| formula | space group | functional | enthalpy of formation [eV per atom] | expt. |
|---|---|---|---|---|
| TlLaZnSe3 | Cmcm | r²SCAN+rVV10 | -1.3 | - |
| Zr5ZnAl3 | P63/mcm | r2SCAN | -0.4 | - |
| Sc2MgGa2 | P4/mbm | r2SCAN | -0.6 | - |
| LiVSi2O6 | P21/c | r²SCAN+U | -2.9 | - |
| LiSbOS | Pca21 | r²SCAN+rVV10 | -1.3 | - |
| SrMgAgAl2 | Imm2 | r2SCAN | -0.2 | - |
| aluminum orthoarsenate | Cmcm | r2SCAN | -2.1 | AlAsO4 (P3121): formation enthalpy = -1431.1 kJ/mol (298.15 K) |
| RaOsF6 | R-3m | r2SCAN | -2.8 | - |
| Li2InSn | Pmmn | r2SCAN | -0.4 | - |
| Zr3Rh2Cu | Cmmm | r2SCAN | -0.6 | - |
| Ag14AuAl | Amm2 | r2SCAN | 0.0 | - |
| Rb3TlV2O8 | P-3m1 | r2SCAN | -2.2 | - |
| Sr6Ga3O | Cmc21 | r2SCAN | -0.8 | - |
| Tl2AgHg2Br8 | C2/m | r²SCAN+rVV10 | -0.6 | - |
| Nb5Ru6Pt | Immm | r2SCAN | -0.3 | - |
| Na3Sc2MoO6 | C2/m | r²SCAN+U | -2.8 | - |